Calculated properties

When a surface In atom (bonded to 5 O; 1.5 Å below the adsorbate-free surface's top heavy atom) beside the adsorbed product of the step O-H* + Hf(NEtMe)4 → O-Hf(NEtMe)3* + HNEtMe on surface-hydroxylated bixbyite-structured In2O3(111) bearing 3.4 bridge-bonded OH per nm² (coverage = 0.56/nm2) is calculated with r2SCAN+rVV10 (remark: the product may have lower forms), the minimum bond distance r_min(In–O) is 2.09 Å and the max. In-O bond distance is 2.27 Å.